Computed values

HSE06 gives MoNi7 [Fm-3m] a computed energy gap of 0.0 eV.

MS2 gives wurtzite HgSe [P63mc] a computed energy gap of 0.0 eV. As measured, HgSe (F-43m) has a band gap of 0.0 eV (zero-gap material).

sX-LDA gives In4GaP4As [I-4m2, #119] a computed energy gap of 0.9 eV.

r²SCAN gives ordered Sn1.25Si0.75C [P3m1, #156] a computed energy gap of 0.0 eV.

r2SCAN+D3(BJ) predicts that ZrPt2S6 [C2/m, #12] ([010] axis strained uniaxially by -1%) has a computed energy gap of 1.1 eV.

HSE06+D3(BJ) predicts that Hf3Sn2Se7Te3 [P3m1, #156] has a computed energy gap of 0.0 eV.

GGA-PBEsol gives ordered InAs0.875Sb0.125 [R3, #146] a computed energy gap of 0.0 eV.

revPBE0 predicts that NaLiGaSbS4 [P2/m] (on the lattice of NaLiScSbS4) has a computed energy gap of 1.8 eV.

revPBE0 gives K2LiGaF6 [Fm-3m, #225] (5 GPa) a computed energy gap of 10.2 eV.

TASK predicts that Ni2Au3CuSn6 [P-31m] (P-31m order with 67% unlike pairs) has a computed energy gap of 0.0 eV.

r²SCAN gives AgGa2S3Br [Cm, #8] a computed energy gap of 1.8 eV.

r²SCAN predicts that CdAuSb [P6_3mc, #186] has a computed energy gap of 0.0 eV.

rev-vdW-DF2 gives TiSn2S3Se3 [R3, #146] ([11-20] axis strained uniaxially by -2%) a computed energy gap of 0.0 eV.

DD-r2SCANH gives MgY2Te4 [R-3m] (on the lattice of MgBi2Te4) a computed energy gap of 2.0 eV.

r2SCAN+rVV10 predicts that V2ReS6 [Cm, #8] ([010] axis strained uniaxially by -0.75%) has a computed energy gap of 0.0 eV.

r²SCAN gives Nb2GaSn3 [Fdd2] a computed energy gap of 0.0 eV.